MgO in Fm-3m, P substituting for O, 1 in 16
functional: PBEsol
substitution energy: 9.5 eV